crystal	system	theory	remark	result
bare (0001) surface of α-Al2O3	S atom (bonded to 2 H, and to Al of the surface; donating an H bond to O) of intact adsorbed H2S, areal coverage of 0.73 per square nanometer	PBEsol ΔSCF on r2SCAN+rVV10 geometries	not checked against measurements; at best metastable, as a reacted form is lower	S 2p3/2 XPS peak shift in binding energy, referenced to S with 2 bonded H neighbours in H2S vapour -0.29 eV
bare Ru(0001)	S atom (bonded to 3 Ru of the surface) of adsorbed atomic S, coverage 0.99 per nm²	r2SCAN ΔSCF on r2SCAN+rVV10 geometries	not checked against measurements	S 2p3/2 binding energy shift relative to S bonded to 2 H in gas-phase H2S, with the work function of the adsorbate-free surface added -3.65 eV; initial-state S 2p3/2 CLS vs S bonded to 2 H in H2S(g), after adding Φ of the adsorbate-free surface 1.00 eV; screening contribution to the S 2p3/2 binding energy shift with respect to S bound to 2 H in gaseous H2S, with the work function of the adsorbate-free surface added -4.65 eV